LDA predicts that CrZr4NbN6 in P-3m1 has a net magnetic moment μ of 0.15 μB per atom.

LDA gives Co in Fm-3m a net magnetic moment μ of 1.49 μB per atom. Experimentally, it has a saturation moment per atom of 1.7 μB (close-packed cubic).